First-principles data

Sr2Mg2PdPtSi4 (space group C222), +2.25% (100) biaxial strain by PET-OMat-S (machine-learned potential) (remark: without LO-TO splitting) → maximum zone-center phonon frequency (no LO-TO splitting) 347 cm-1